{"compound": "4H-CSi", "system": "fluorine dopant on a carbon site (F_C), C site with quasi-cubic stacking, spin magnetic moments of 1 μB in the 0 charge state and 0 μB in the -1 charge state, with the -1 state in a metastable atomic configuration", "method": "r²SCAN", "remark": "one charge would lose its carrier to a band; such barriers missed their lab check, and real ones can be far lower", "classical barrier to electron trapping by the defect in charge state 0, from configuration-coordinate curves [eV]": 0.16, "E_b (Marcus), electron capture, q = 0 [eV]": 0.15}
{"compound": "unimolecular decomposition of the isolated Rh(OH)2 cation to Rh(OH) + OH⁺", "method": "ωB97M-V//ωB97X-D3(BJ)", "remark": "not checked against measurements; a ground state's spin is unsure", "ΔE_diss(0 K) [eV]": 7.04}
{"compound": "clean Ir(111)", "system": "Cl atom (in Cl3MoO; bonded to Mo, and to Ir of the surface; Cl-Mo 2.38 Å, Cl-surface Ir 2.42 Å) of reacted MoOCl4 (split into Cl3MoO (on Ir) and Cl (on Ir)), 0.98 nm⁻² coverage", "method": "r2SCAN+rVV10", "remark": "other products may be lower", "height above the topmost non-hydrogen atom of the adsorbate-free surface [Å]": 2.5}
{"compound": "gaseous RuF2Cl", "system": "name: chlorodifluororuthenium", "method": "ωB97M-V//ωB97X-D3(BJ)", "anion relaxation energy (E_relaxed − E_neutral geometry) [eV]": -0.38}
{"compound": "InF3(01-12)", "system": "reaction In* + 3 F* + Hhfac(g) → In vacancy + InF2(hfac)(g) + HF(g) at a top In atom (originally bonded to 6 F), 1.17 nm² cell", "method": "ωB97M-V//r2SCAN+rVV10", "remark": "r2SCAN+rVV10 missed its lab check on which materials etch", "overall reaction energy per removed atom [eV]": 4.07}
{"compound": "AlRu", "space_group": "Pm-3m", "system": "suspended 1.33 nm diameter [111]-oriented nanowire, periodic Al27Ru27 cell of 54 atoms, current parallel to the wire, at 300 K", "method": "RPBE on rescaled r2SCAN geometries", "remark": "not checked against measurements; functionals differ widely on its moments; the k-mesh may miscount a channel", "ballistic conductance at -0.2 eV relative to the Fermi level [G₀]": 9.52, "ballistic conductance at -0.1 eV relative to the Fermi level [G₀]": 10.1, "ballistic conductance at +0.1 eV relative to the Fermi level [G₀]": 11.0, "ballistic conductance at +0.2 eV relative to the Fermi level [G₀]": 8.06}
{"compound": "OH-terminated wurtzite ZnO(0001) (5.6 bridging OH nm⁻²)", "system": "band of the skeletal bend at Mo bonded to Cl and four O (mixed with the Zn-O stretch of O bonded to Mo and Zn; the higher in wavenumber of 2 such; one mode per cell) at the reacting site after the step O-H* + MoO2Cl2 → O-MoO2Cl* + HCl, 1.1 nm² surface cell", "method": "rev-vdW-DF2", "remark": "not checked against measurements; the slab has an unscreened polarization field; the product may have lower forms", "out-of-plane IR intensity per cell [km/mol]": 0.8}
{"compound": "gas-phase reaction TaBr5 + H2S → TaBr4(SH) + HBr", "method": "PBE0-D3(BJ)", "remark": "not checked against measurements", "reaction enthalpy change, ΔH_rxn (298 K) [kJ mol⁻¹]": 21.5, "reaction entropy at 298 K and 1 bar [J/(mol K)]": 3}